[r²SCAN] CoPtAl2 in P1 (remark: doubtful: it includes the strain energy of another functional's geometry): ΔE relative to the P21 configuration = 9.102 meV/atom